DFT results

PBEsol predicts that Rh6CuNiAl4 (I4/mmm) (+2.4% biaxial strain in the (001) plane) (remark: doubtful) has a strain energy Es of 13.62 meV per atom.
PBEsol+DMFT predicts that Fe6GaIr (#166) has a max. long-lived d moment (PM state) of 2.230 Bohr magnetons and a maximum instantaneous local moment of a d shell of 2.582 Bohr magnetons.
PBEsol predicts that HfMn3Zn8 (#156) has a net magnetic moment μ of 0.71 μB/atom.
r2SCAN gives Te4W3 (#176) an electronic DOS in a window of about ±0.4 eV centered on the Fermi energy of 0.558 states/eV per atom.
SevenNet-0 (machine-learned potential) predicts that FeCo2Ni5 (Cmmm) has a formation enthalpy of 0.01 eV/atom.
r2SCAN gives BaGa2YZn2 (#164) a mean atomic volume of 23.8 A^3/atom.
PBEsol gives Ca2Rh3V (#166) a theoretical VBM–CBM gap of 0.00 eV.
LDA predicts that CdCu4Zr (#216) has a formation enthalpy of -0.20 eV/atom.
HSE06 gives Ni3Rh5 (#119) a net magnetic moment μ of 0.96 μB/atom.
LDA predicts that C10H14O4Pt (#2) (remark: doubtful) has a CBM effective mass of 2.57 m₀.
LDA gives C26H12Br4FeO2S12 (C2/c) a theoretical VBM–CBM gap of 0.00 eV.
HSE06+D3 predicts that C3H20N4S10 (#42) has a mean atomic volume of 13.9 A^3/atom.
PET-OMat-S (machine-learned potential) gives Hg2GaBi5 (Cm) a mean atomic volume of 30.8 A^3/atom.
GAM predicts that HgSnSr2 (#225) (remark: doubtful: the gap is so narrow that the bands may be crossed or inverted) has a theoretical VBM–CBM gap of 0.02 eV.
HSE06+D3 predicts that C14H14Cl2N2O4Pt (C2/c) (at 3 GPa) has a longest center-to-vertex distance in the N coordination polyhedron of 1.339 Å and a dilatation ΔV/V of -13.63 %.
PET-OMat-S (machine-learned potential) predicts that Co2IrW (#63) has a lowest zone-center optical phonon frequency (negative if imaginary) of 91.14 1/cm.
HSE06+D3(BJ) gives C4H5N3O5 (#2) (3 GPa) a theoretical minimum direct energy gap of 3.542 eV.
PBEsol predicts that Au2CrPd9 (#139) has an electronic DOS in a window of about ±0.4 eV centered on the Fermi energy of 1.252 states/eV per atom, a DOS spin polarization near EF of 22.15 % and a largest single-site spin moment (m_max) of 2.775 Bohr magnetons.
PBEsol gives InSc3N4 (R3m) (+1.2% biaxial strain in the (0001) plane) a harmonic mean of the directional hole effective masses of 0.631 m₀, a strain energy Es of 3.221 meV per atom and a mean in-plane stress (negative in compression) of 3.062 GPa.
HISS predicts that AlB2-type MnB2 (P6/mmm) (+1.12% shear strain between [1-100] and [0001]) has a net magnetic moment μ of 0.00 μB/atom. In experiments on unstrained MnB2 (AlB2 type, P6/mmm), the saturation moment per atom is 0.0833 μB (bulk magnetic measurements).
r2SCAN gives ordered In0.2Al0.4Ga0.4Sb (#8) (atomic ordering with Imm2 symmetry) a mean atomic volume of 30.3 A^3/atom.
HSE06 predicts that Cu2LuO2ScSe2 (#99) (remark: doubtful) has a harmonic mean of the directional hole effective masses of 0.530 m₀.
PBEsol+DMFT predicts that MnTiF6 (manganese fluorotitanate) (#2) has a max. long-lived d moment (PM state) of 4.893 Bohr magnetons and a maximum instantaneous local moment of a d shell of 4.904 Bohr magnetons.
HSE06 predicts that AlCrHfRu (#216) (+2.4% (111) biaxial strain, out-of-plane dimension fixed) has a net magnetic moment μ of 0.75 μB/atom.